r²SCAN+rVV10 gives a Nb2GaC(0001) [P63/mmc]/AlGaN2(100) [Pmc21] [wurtzite (11-20)] stack (remark: this method failed a lab check: work of separation) a work of separation W_sep of 3.30 J/m^2.